{"compound": "LaZr4Zn5", "space_group": "P4/mmm", "method": "r²SCAN", "unscreened free-electron (Drude) plasma energy [eV]": 2.37, "smallest principal value of unscreened ħω_p [eV]": 1.51, "lowest plasmon frequency [eV]": 13.94, "solar absorptance of an opaque sample [%]": 43, "visible light transmittance of a 10 nm film [%]": 18, "hyperbolic window width [eV]": 0.00}
{"compound": "Ca3Ni2Zn9", "space_group": "Immm", "method": "r²SCAN", "unscreened free-electron (Drude) plasma energy [eV]": 4.41, "smallest principal value of unscreened ħω_p [eV]": 3.70, "lowest plasmon frequency [eV]": 12.11, "Q_LSP (−ε′/ε″) at 633 nm": 0.60, "solar absorptance of an opaque sample [%]": 30, "visible light transmittance of a 10 nm film [%]": 27}
{"compound": "YNi2CuGa4", "space_group": "R-3m", "method": "r²SCAN", "unscreened free-electron (Drude) plasma energy [eV]": 5.29, "smallest principal value of unscreened ħω_p [eV]": 3.61, "lowest plasmon frequency [eV]": 14.60, "Q_LSP (−ε′/ε″) at 633 nm": 0.12, "solar absorptance of an opaque sample [%]": 39, "visible light transmittance of a 10 nm film [%]": 36}
{"compound": "Mn2TiGe", "space_group": "Fm-3m", "method": "r²SCAN", "unscreened free-electron (Drude) plasma energy [eV]": 4.16, "lowest plasmon frequency [eV]": 18.71, "solar absorptance of an opaque sample [%]": 47, "visible light transmittance of a 10 nm film [%]": 26, "average imaginary part of the interband relative permittivity (800–2500 nm)": 27}
{"compound": "Mg2Pd5Au", "space_group": "I4/mmm", "method": "r²SCAN", "unscreened free-electron (Drude) plasma energy [eV]": 5.29, "smallest principal value of unscreened ħω_p [eV]": 5.23, "Q_LSP (−ε′/ε″) at 633 nm": 0.28, "solar absorptance of an opaque sample [%]": 34, "visible light transmittance of a 10 nm film [%]": 26, "hyperbolic window width [eV]": 0.00}
{"compound": "TaNi9Si2", "space_group": "P4/mmm", "method": "r²SCAN", "unscreened free-electron (Drude) plasma energy [eV]": 2.29, "smallest principal value of unscreened ħω_p [eV]": 1.23, "lowest plasmon frequency [eV]": 19.33, "Q_LSP (−ε′/ε″) at 633 nm": 0.18, "solar absorptance of an opaque sample [%]": 38, "visible light transmittance of a 10 nm film [%]": 17}
{"compound": "La2ZnSb4", "space_group": "P-4m2", "method": "r2SCAN+rVV10", "unscreened free-electron (Drude) plasma energy [eV]": 4.43, "smallest principal value of unscreened ħω_p [eV]": 1.69, "lowest plasmon frequency [eV]": 14.15, "solar absorptance of an opaque sample [%]": 50, "visible light transmittance of a 10 nm film [%]": 30, "hyperbolic window width [eV]": 0.45}
{"compound": "GaHf4S8", "space_group": "R-3m", "method": "r²SCAN", "unscreened free-electron (Drude) plasma energy [eV]": 2.16, "smallest principal value of unscreened ħω_p [eV]": 0.44, "lowest plasmon frequency [eV]": 1.03, "width of the transparent region above the plasmon frequency [eV]": 1.27, "solar absorptance of an opaque sample [%]": 72, "visible light transmittance of a 10 nm film [%]": 72}
{"compound": "Sn5TeSe5", "space_group": "C2/m", "method": "r2SCAN+rVV10", "unscreened free-electron (Drude) plasma energy [eV]": 3.00, "smallest principal value of unscreened ħω_p [eV]": 2.33, "lowest plasmon frequency [eV]": 15.79, "solar absorptance of an opaque sample [%]": 49, "visible light transmittance of a 10 nm film [%]": 14, "hyperbolic window width [eV]": 0.00}
{"compound": "YCuSb2", "space_group": "P4/nmm", "method": "r²SCAN", "unscreened free-electron (Drude) plasma energy [eV]": 4.96, "smallest principal value of unscreened ħω_p [eV]": 2.12, "lowest plasmon frequency [eV]": 15.32, "solar absorptance of an opaque sample [%]": 45, "visible light transmittance of a 10 nm film [%]": 26, "hyperbolic window width [eV]": 0.25}
{"compound": "SrPt2Al", "space_group": "R-3m", "method": "r²SCAN", "unscreened free-electron (Drude) plasma energy [eV]": 4.28, "smallest principal value of unscreened ħω_p [eV]": 3.39, "lowest plasmon frequency [eV]": 12.75, "Q_LSP (−ε′/ε″) at 633 nm": 0.58, "solar absorptance of an opaque sample [%]": 36, "visible light transmittance of a 10 nm film [%]": 36}
{"compound": "NbV4N2", "space_group": "C2/m", "method": "r²SCAN", "unscreened free-electron (Drude) plasma energy [eV]": 4.20, "smallest principal value of unscreened ħω_p [eV]": 3.49, "lowest plasmon frequency [eV]": 17.94, "solar absorptance of an opaque sample [%]": 38, "visible light transmittance of a 10 nm film [%]": 17, "hyperbolic window width [eV]": 0.00}
{"compound": "HfTiN", "space_group": "Cmmm", "method": "r²SCAN", "unscreened free-electron (Drude) plasma energy [eV]": 3.81, "smallest principal value of unscreened ħω_p [eV]": 2.90, "lowest plasmon frequency [eV]": 14.92, "solar absorptance of an opaque sample [%]": 48, "visible light transmittance of a 10 nm film [%]": 28, "hyperbolic window width [eV]": 0.00}
{"compound": "Ca4PdPt", "space_group": "C2/c", "method": "r²SCAN", "unscreened free-electron (Drude) plasma energy [eV]": 2.14, "smallest principal value of unscreened ħω_p [eV]": 1.89, "lowest plasmon frequency [eV]": 9.83, "Q_LSP (−ε′/ε″) at 633 nm": 0.95, "solar absorptance of an opaque sample [%]": 38, "visible light transmittance of a 10 nm film [%]": 52}
{"compound": "RhPd2", "space_group": "Immm", "method": "r²SCAN", "unscreened free-electron (Drude) plasma energy [eV]": 6.32, "smallest principal value of unscreened ħω_p [eV]": 6.04, "lowest plasmon frequency [eV]": 8.10, "Q_LSP (−ε′/ε″) at 633 nm": 0.83, "solar absorptance of an opaque sample [%]": 24, "visible light transmittance of a 10 nm film [%]": 16}
{"compound": "Mg3Ag4Zn2", "space_group": "C2/m", "method": "r²SCAN", "unscreened free-electron (Drude) plasma energy [eV]": 7.98, "smallest principal value of unscreened ħω_p [eV]": 7.36, "lowest plasmon frequency [eV]": 7.94, "Q_LSP (−ε′/ε″) at 633 nm": 0.50, "solar absorptance of an opaque sample [%]": 22, "visible light transmittance of a 10 nm film [%]": 30}
{"compound": "ZnNb6Te8", "space_group": "P-3", "method": "r²SCAN", "unscreened free-electron (Drude) plasma energy [eV]": 1.73, "smallest principal value of unscreened ħω_p [eV]": 0.83, "lowest plasmon frequency [eV]": 18.70, "solar absorptance of an opaque sample [%]": 55, "visible light transmittance of a 10 nm film [%]": 28, "hyperbolic window width [eV]": 0.07}
{"compound": "Hf6RuIr5", "space_group": "P2/m", "method": "r²SCAN", "unscreened free-electron (Drude) plasma energy [eV]": 3.91, "smallest principal value of unscreened ħω_p [eV]": 3.24, "lowest plasmon frequency [eV]": 15.89, "solar absorptance of an opaque sample [%]": 44, "visible light transmittance of a 10 nm film [%]": 24, "hyperbolic window width [eV]": 0.00}
{"compound": "Y2Pd5Zn5", "space_group": "Pmmm", "method": "r²SCAN", "unscreened free-electron (Drude) plasma energy [eV]": 5.27, "smallest principal value of unscreened ħω_p [eV]": 4.45, "lowest plasmon frequency [eV]": 11.79, "Q_LSP (−ε′/ε″) at 633 nm": 0.83, "solar absorptance of an opaque sample [%]": 32, "visible light transmittance of a 10 nm film [%]": 41}
{"compound": "Nb2W", "space_group": "Fmmm", "method": "r²SCAN", "unscreened free-electron (Drude) plasma energy [eV]": 7.82, "smallest principal value of unscreened ħω_p [eV]": 7.42, "lowest plasmon frequency [eV]": 10.62, "Q_LSP (−ε′/ε″) at 633 nm": 0.14, "solar absorptance of an opaque sample [%]": 32, "visible light transmittance of a 10 nm film [%]": 19}
{"compound": "La5PdAg4", "space_group": "P4/mmm", "method": "r²SCAN", "unscreened free-electron (Drude) plasma energy [eV]": 4.54, "smallest principal value of unscreened ħω_p [eV]": 4.28, "lowest plasmon frequency [eV]": 10.67, "Q_LSP (−ε′/ε″) at 633 nm": 0.09, "solar absorptance of an opaque sample [%]": 42, "visible light transmittance of a 10 nm film [%]": 32}
{"compound": "Y3Rh9B2As", "space_group": "P-3m1", "method": "r²SCAN", "unscreened free-electron (Drude) plasma energy [eV]": 2.41, "smallest principal value of unscreened ħω_p [eV]": 2.30, "lowest plasmon frequency [eV]": 13.00, "solar absorptance of an opaque sample [%]": 45, "visible light transmittance of a 10 nm film [%]": 19, "hyperbolic window width [eV]": 0.00}
{"compound": "Sr2Cu4AgGe3", "space_group": "P-4m2", "method": "r²SCAN", "unscreened free-electron (Drude) plasma energy [eV]": 4.36, "smallest principal value of unscreened ħω_p [eV]": 2.65, "lowest plasmon frequency [eV]": 13.10, "Q_LSP (−ε′/ε″) at 633 nm": 0.49, "solar absorptance of an opaque sample [%]": 39, "visible light transmittance of a 10 nm film [%]": 37}
{"compound": "Ni5RhZn4", "space_group": "P4/mmm", "method": "r²SCAN", "unscreened free-electron (Drude) plasma energy [eV]": 5.47, "smallest principal value of unscreened ħω_p [eV]": 5.41, "lowest plasmon frequency [eV]": 12.39, "Q_LSP (−ε′/ε″) at 633 nm": 0.62, "solar absorptance of an opaque sample [%]": 33, "visible light transmittance of a 10 nm film [%]": 27}
{"compound": "TiPdAg", "space_group": "P4/nmm", "method": "r²SCAN", "unscreened free-electron (Drude) plasma energy [eV]": 3.78, "smallest principal value of unscreened ħω_p [eV]": 2.85, "lowest plasmon frequency [eV]": 9.28, "Q_LSP (−ε′/ε″) at 633 nm": 0.24, "solar absorptance of an opaque sample [%]": 37, "visible light transmittance of a 10 nm film [%]": 18}
{"compound": "Y5W2C7", "space_group": "Cmmm", "method": "r²SCAN", "unscreened free-electron (Drude) plasma energy [eV]": 2.47, "smallest principal value of unscreened ħω_p [eV]": 1.41, "lowest plasmon frequency [eV]": 17.83, "solar absorptance of an opaque sample [%]": 56, "visible light transmittance of a 10 nm film [%]": 31, "hyperbolic window width [eV]": 0.00}
{"compound": "Au8In", "space_group": "I4/mmm", "method": "r²SCAN", "unscreened free-electron (Drude) plasma energy [eV]": 7.88, "smallest principal value of unscreened ħω_p [eV]": 7.73, "Q_LSP (−ε′/ε″) at 633 nm": 3.4, "solar absorptance of an opaque sample [%]": 20, "visible light transmittance of a 10 nm film [%]": 51, "hyperbolic window width [eV]": 0.00}
{"compound": "Zr3NiCuAuAl3", "space_group": "P-6", "method": "r²SCAN", "unscreened free-electron (Drude) plasma energy [eV]": 2.29, "smallest principal value of unscreened ħω_p [eV]": 1.59, "lowest plasmon frequency [eV]": 15.92, "solar absorptance of an opaque sample [%]": 43, "visible light transmittance of a 10 nm film [%]": 22, "hyperbolic window width [eV]": 0.00}
{"compound": "Zr6IrAl2", "space_group": "P-62m", "method": "r²SCAN", "unscreened free-electron (Drude) plasma energy [eV]": 3.84, "smallest principal value of unscreened ħω_p [eV]": 2.57, "lowest plasmon frequency [eV]": 15.58, "solar absorptance of an opaque sample [%]": 43, "visible light transmittance of a 10 nm film [%]": 23, "hyperbolic window width [eV]": 0.00}
{"compound": "Ti5AlSb2", "space_group": "I4/mcm", "method": "r²SCAN", "unscreened free-electron (Drude) plasma energy [eV]": 2.44, "smallest principal value of unscreened ħω_p [eV]": 1.78, "lowest plasmon frequency [eV]": 18.36, "solar absorptance of an opaque sample [%]": 47, "visible light transmittance of a 10 nm film [%]": 32, "hyperbolic window width [eV]": 0.00}
{"compound": "IrCu2Zn", "space_group": "P4/mmm", "method": "r²SCAN", "unscreened free-electron (Drude) plasma energy [eV]": 5.89, "smallest principal value of unscreened ħω_p [eV]": 5.83, "lowest plasmon frequency [eV]": 14.62, "Q_LSP (−ε′/ε″) at 633 nm": 0.22, "solar absorptance of an opaque sample [%]": 38, "visible light transmittance of a 10 nm film [%]": 24}
{"compound": "Zn2Ga2Bi", "space_group": "I4/mmm", "method": "r²SCAN", "unscreened free-electron (Drude) plasma energy [eV]": 8.27, "smallest principal value of unscreened ħω_p [eV]": 5.93, "lowest plasmon frequency [eV]": 13.27, "Q_LSP (−ε′/ε″) at 633 nm": 1.2, "solar absorptance of an opaque sample [%]": 17, "visible light transmittance of a 10 nm film [%]": 9}